First-principles data

gaseous TaO(OH)2, name: dihydroxooxotantalum; binary-encounter-Bethe (BEB) theory on G0W0 levels//ωB97X-D3(BJ) (remark: not checked against measurements); peak total electron-impact ionization cross section 10.5 Å²; electron energy at the peak of the ionization cross section 86 eV
first transition state in aqueous cleavage of the Si-Ge bond of SiH(OH)₂-GeH₃ (cluster model of SiGe) by OH⁻ with N(CH₃)₄⁺, 3 further explicit waters, etchant at 1 mol/L, its parts already together, associative path; at this point: Si-O forms and 2 H transfers; B3LYP-D4/C-PCM; Si-Ge distance (bond to the leaving group) 2.386 Å; magnitude of the imaginary frequency 47 cm-1; Si-O distance (forming bond) 2.650 Å; angle between the forming bond and the bond to the leaving group 75 degrees
the reaction CH2C(O)CHCO* + O* → CHC(O)CHCO* + OH* on Rh(100); optB88-vdW//rev-vdW-DF2 (remark: the same calculation in rev-vdW-DF2 missed its lab check); activation barrier from the separately adsorbed reactants 1.33 eV
hydroxylated α-phase Al₂O₃(0001) at 15.3 bridging OH per nm², reaction O-H* + Ga(NMe2)3 → O-Ga(NMe2)2* + HNMe2 (first ligand exchange), simulation box cross-sectional area: 1.37 nm2; rev-vdW-DF2//r2SCAN+rVV10 (remark: r2SCAN+rVV10 missed its lab check on barriers; a lower path may exist; other bonds change too); reverse barrier (from the adsorbed products) 0.64 eV; overall barrier (largest rise from any state to a later one, desorption included) 0.64 eV
the aqueous cleavage of the Si-N bond of Si(OSiH3)3-NHSiH3 (a cluster model of silicon oxynitride) by H2F3⁻, 3 further explicit waters, etchant at 1 mol/L, associative path; ωB97M-V/SMD//B3LYP-D4 (remark: this method missed its lab check); electronic energy of the reactant complex relative to the separated reactants -42.1 kJ/mol; electronic energy of the first transition state relative to the separated reactants (Si-F forms and 2 H transfers) -27.7 kJ/mol; electronic energy of the first intermediate relative to the separated reactants (adduct) -50.0 kJ/mol; electronic energy of the second transition state relative to the separated reactants (H transfer) -34.7 kJ/mol; electronic energy of the second intermediate relative to the separated reactants (adduct) -85.1 kJ/mol; electronic energy of the third transition state relative to the separated reactants (Si-N breaks) -57.2 kJ/mol
wurtzite aluminum nitride (P6₃mc), complex formed by substitutional Ge on the Al site and substitutional Zr on the Al site, charge +1, spin 1/2, about Cs symmetry, nucleus: N with 3 Al at 1.84 to 1.88 Å and 1 Zr at 2.14 Å, 2.14 Å from the atom with the most spin; r2SCAN on HSE06 geometries (remark: this charge is never the stable one); quadrupole coupling eQVzz/h of ¹⁴N -0.54 MHz; net spin on the atom (in its Voronoi cell) 0.052 electrons
Si₀.₇₅Ge₀.₂₅(001) channel strained to Si with HfO₂/SiO₂ as gate dielectric, O atom (bonded to 2 Si at 1.67 Å with an angle of 158°; 1.3 Å from the defect's centre; 0.4 Å into the Si0.75Ge0.25 from the Si0.75Ge0.25/SiO2 interface at the channel's upper face) at a Si vacancy (charge -1; spin moment 1 μB; 1.7 Å into the Si0.75Ge0.25 from the Si0.75Ge0.25/SiO2 interface at the channel's upper face) in a stack; HSE06 ΔSCF (remark: atoms' shifts narrowly missed their lab check; one small model of the interface; the alloy is an ordered stand-in; the mean of any spin-split line; atoms move off their sites; includes this model's interface dipole); core-level O 1s binding-energy shift (relative to the mean line inside the amorphous SiO2 on the channel's upper face without the defect) -1.43 eV
C diffusion along the coincidence interface of Ru(0001) with Ta-terminated WC-type TaN(0001), matched at 16:13 surface cells, rotated by 13.9°, TaN strained by 2.2% and 2.2%; GGA-PBEsol (remark: the same calculation in r2SCAN missed its lab check; an idealized interface); energy of the interstitial C above the most stable state of C there 0.00 eV